Computed values

IrAlO₄ (space group I4₁md, tetragonal), pressure: 2.5 GPa
functional: DFT-r2SCAN
lattice parameter a: 6.249 angstrom
cell parameter along the c axis: 5.964 angstrom
calculated density: 8.077 g/cm3
mean NN distance: 1.884 angstrom
distance from iridium to the closest atom in its first coordination shell: 1.914 angstrom
distance from iridium to the furthest atom in its first coordination sphere: 1.974 angstrom

Ti2MnIn (space group P4/mmm), at 2 GPa
functional: DFT-r2SCAN
lattice parameter a: 3.072 angstrom
cell parameter along the c axis: 6.666 angstrom
calculated density: 7.008 g/cm3
mean NN distance: 2.659 angstrom
distance from titanium to the closest atom in its first coordination shell: 2.571 angstrom
distance from titanium to the furthest atom in its first coordination sphere: 3.072 angstrom